Calculated properties

Al$_{8}$MgSr$_{3}$ (space group R3m) by r2SCAN meta-GGA (remark: doubtful) → DOS near E$_{F}$ (about ±0.4 eV) 0.506 states/eV per atom
Rb$_{2}$GeClI$_{3}$ (space group Immm) by vdW-DF2 → bulk elastic modulus 15 GPa
InCe$_{2}$Ge$_{2}$ (space group P4/mbm) by HSE06 hybrid DFT → DOS near E$_{F}$ (about ±0.4 eV) 0.398 states/eV per atom, spin polarization near the Fermi level 0.16 %, largest local magnetic moment (spin contribution) 0.966 μ_B
ordered Cd$_{0.2}$Hg$_{0.2}$Zn$_{0.6}$Te(11-20) surface (space group R3m), 6.6 Å film by HSE06 hybrid DFT → surface formation energy 0.23 J/m^2
TaV5W6 (space group Immm), (001) surface, 19.6 Å film by HSE06 hybrid DFT → workfunction 4.97 eV
Sn$_{2}$AlZr$_{5}$ (space group C2/c), neutral $\mathrm{Zr_{Sn}}$ defect, 32-atom cell, from the pure elements by DFT (PBEsol) → formation enthalpy 2.32 eV
La$_{5}$BaSb$_{6}$(010) surface (space group C2/m), 20.8 Å film by r2SCAN meta-GGA (remark: doubtful: the cells may differ in a second way, such as a distortion that only some of them made, so their differences needn't come from the stated change) → surface formation energy 0.91 J/m^2
Rb$_{3}$BAs$_{2}$(110) surface (space group C2/c), 19.5 Å film by HSE06 hybrid DFT → calculated energy band gap 1.71 eV
RuRhPt2Al4 (space group P4mm), neutral Al vacancy (next to 6 Al, 4 Pt and 4 Ru), 32-atom cell by DFT-LDA → DOS near E$_{F}$ (about ±0.4 eV) 0.362 states/eV per atom
Be$_{2}$RaP$_{2}$(100) surface (space group I4/mmm), 9.4 Å film by BEEF-vdW → electron affinity 3.84 eV
mcbirneyite (copper(II) orthovanadate) by r²SCAN+D3(BJ) → largest local magnetic moment (spin contribution) 0.687 μ_B
Sn$_{2}$Mn$_{2}$Ba (space group I4/mmm) by DFT (PBEsol) → DOS near E$_{F}$ (about ±0.4 eV) 0.503 states/eV per atom, largest local magnetic moment (spin contribution) 3.604 μ_B
Zn$_{3}$AgAu$_{4}$Ba$_{2}$ (space group C222), $\mathrm{Sr_{Ba}}$ defect, 1 in 6 by r2SCAN meta-GGA → DOS near E$_{F}$ (about ±0.4 eV) 0.392 states/eV per atom
PtPdAs$_{4}$(001) surface (space group P2$_{1}$/c), 9.0 Å film by optB88-vdW → DOS near E$_{F}$ (about ±0.2 eV) 0.487 states/eV per atom
ordered Hf$_{0.5}$Zr$_{0.5}$SnS$_{4}$ (space group C2/m) by r2SCAN meta-GGA → lattice parameter along the a axis 12.84 Å, b-axis lattice constant 7.345 Å, unit cell dimension c 7.351 Å
PtSrO$_{3}$(11-20) surface (space group R-3), 8.3 Å film by HSE06 hybrid DFT → calculated lowest direct bandgap 2.304 eV